## ScGaO3 (scandium gallium oxide) (R3m)
DFT (r2SCAN) results
static dielectric constant ε_0: 17

## sodium antimony hexafluoride (P312)
DFT (r2SCAN) results
static dielectric constant ε_0: 4

## CoAlV2O8 (cobalt aluminum vanadium oxide) (Cm)
DFT (r2SCAN) results
static dielectric constant ε_0: 18

## ordered Na0.5Li0.5NbO3 (Pc)
DFT (r2SCAN) results
static dielectric constant ε_0: 36

## monoclinic wolframite scandium orthoniobate
DFT (PBEsol) results
static dielectric constant ε_0: 27

## trisodium orthovanadate (Pmn2_1)
DFT (r2SCAN) results
static dielectric constant ε_0: 5

## AlMoO4 (C2/m)
DFT-LDA results
static dielectric constant ε_0: 29

## hexagonal barium dichloride
r2SCAN+rVV10 results
static dielectric constant ε_0: 10
experiment: BaCl2 (Pnma): static permittivity 11.4 (293 K, anhydrous, at 60 MHz)

## chalcopyrite NaPN2 (I-42d)
DFT (r2SCAN) results
static dielectric constant ε_0: 9

## Ho4O5Cl2 (R-3m)
r2SCAN+D4 results
static dielectric constant ε_0: 11

## Na2AlBS4 (C2/c)
r2SCAN+rVV10 results
static dielectric constant ε_0: 9

## CdZr(BO3)2 (R-3)
DFT (r2SCAN) results
static dielectric constant ε_0: 12

## KSbO2 (C2/c)
hybrid DFT (HSE06) results
static dielectric constant ε_0: 10

## Ca7GeN6 (Pbcn)
DFT (r2SCAN) results
static dielectric constant ε_0: 19

## K2Li2Be3F10 (potassium lithium beryllium fluoride) (Fdd2)
r2SCAN+rVV10 results
static dielectric constant ε_0: 5

## LiBeBr3 (lithium beryllium bromide) (P4_2/mnm)
r2SCAN+rVV10 results
static dielectric constant ε_0: 4

## ordered Mg0.5Zn0.5SiO3 (R-3)
r2SCAN+rVV10 results
static dielectric constant ε_0: 5

## K2Zn(SeO3)2 (R-3m)
r2SCAN+rVV10 results
static dielectric constant ε_0: 9

## Ca3In2N4 (calcium indium nitride) (Pnnm)
DFT (r2SCAN) results
static dielectric constant ε_0: 39

## pyrochlore Lu2Ge2O7 (Fd-3m)
DFT (r2SCAN) results
static dielectric constant ε_0: 18

## SbI3Cl8 (P-1)
r2SCAN+D4 results
static dielectric constant ε_0: 7

## zinc-blende magnesium monosulfide
DFT (r2SCAN) results
static dielectric constant ε_0: 6
experiment: MgS (rock salt, Fm-3m): static permittivity 11

## potassium tetrathioantimonate (I-43m)
r2SCAN+rVV10 results
static dielectric constant ε_0: 7

## lithium magnesium germanate (C2/m)
DFT (PBEsol) results
static dielectric constant ε_0: 21

## Sr2CoTaO6 (Fm-3m)
DFT (r2SCAN) results
static dielectric constant ε_0: 21

## silver monochloride (Pm-3m)
DFT (r2SCAN) results
static dielectric constant ε_0: 27
experiment: AgCl (cerargyrite, Fm-3m): static permittivity 12.3

## KIn(CO3)2 (Pbcn)
DFT (r2SCAN) results
static dielectric constant ε_0: 7

## Ca4MgSi2N6 (Fddd)
DFT (r2SCAN) results
static dielectric constant ε_0: 25

## metavanadic acid (Cc)
r2SCAN+rVV10 results
static dielectric constant ε_0: 29

## CdGa2Te2Cl4 (P2/m)
r2SCAN+rVV10 results
static dielectric constant ε_0: 9

## LiCd2BrCl4 (Cm)
r2SCAN+D4 results
static dielectric constant ε_0: 8

## Pb2ThSe4 (I-42d)
r2SCAN+rVV10 results
static dielectric constant ε_0: 98